Calculated properties

| formula | system | functional | remark | lg of the uptake rate on TiN(100) relative to that on SiO2, at 250 °C | lg of the uptake rate on TiN(100) relative to that on SiO2, at 400 °C | lg of the uptake rate on TiN(100) relative to that on SiO2, at 550 °C |
|---|---|---|---|---|---|---|
| pristine TiN(100) against an amorphous SiO2 surface carrying 4.1 OH groups per nm² | initial uptake of MoOCl4 after the inhibitor aniline (100 Pa; a layer with a one-molecule gap in each cell wherever it stays), precursor at 10 Pa | transition-state theory on rev-vdW-DF2//r2SCAN+rVV10 (no better than guessing on published processes) | this method missed its lab check on sticking probabilities; first steps on ideal surfaces, not a film's selectivity; one patch of a glass that a learned potential made; the slab has a lower form; this approach missed its lab check on selectivity; uptake on TiN(100) may be too high | 2.3 | 2.9 | 3.2 |